Calculated properties

| compound | case | method | remark | result |
|---|---|---|---|---|
| aqueous one-electron redox couple [VOF2(H2O)3]⁺, H⁺/[VF2(OH)(H2O)3]⁺ | - | PBE0-D3(BJ)/SMD//B3LYP-D4 with no outer waters | the same calculation in ωB97M-V/SMD missed its lab check; the method's mean absolute error on like measurements is 0.38 V | standard reduction potential vs. SHE 1.08 V |
| amorphous InGaZnO4 (cooled at 3 K/ps) | O atom (neighbours Zn at 1.94 Å (which has 5 O), Zn at 2.01 Å (4 O), In at 2.13 Å (5 O), Zn at 2.14 Å (4 O); 2.44 Å from the defect) at interstitial H (charge -1; as H on metal; nearest metals Zn at 1.6 Å, Zn at 1.7 Å, Ga at 2.7 Å, In at 2.9 Å and In at 3.3 Å) | LAK ΔSCF on r²SCAN geometries | not checked against measurements; a learned potential made the glass; usually not the lowest form at this charge; without the cell's charged background, about 0.2 eV higher per unit of positive charge | O 1s core-level shift (CLS) from the mean O binding energy in the pristine film -0.84 eV |